First-principles data

InZnY (Imma), -1.5% uniaxial strain along [010] | DFT-PBE | average volume per atom: 22.2 Å3/atom
In2Sc2YN5 (R3m) | DFT (LDA) | ΔHf: -1.33 eV/atom